formula & symmetry & method & energy separation to the next valence band of the same spin [eV] \\
\hline
GdHTe & P-6m2 & DFT (r2SCAN) & 0.27 \\
WO2F & Pc & r2SCAN+U & 0.00 \\
RbGdHgTe3 & Cmcm & r2SCAN+rVV10 & 0.10 \\
La4MnOS6 & P63mc & DFT (r2SCAN) & 0.00 \\
SrCrTeO6 & P312 & DFT (r2SCAN) & 0.00 \\
MnAlF5 & C2/c & r2SCAN+U & 0.65 \\
KMnW2O8 & C2/m & r2SCAN+U & 0.68 \\
Y2MnO2Se2 & P-4m2 & DFT (r2SCAN) & 0.19 \\